Calculated properties

[r2SCAN] Al2HfO5 in No. 63: crystallographic density Dx = 5.874 g/cm^3, avg. NN distance rNN = 1.878 angstrom, unit-cell edge length a = 3.634 angstrom, b lattice parameter = 9.515 angstrom, lattice constant c = 10.22 angstrom, avg. distance from Hf to its 6 NNs = 2.080 angstrom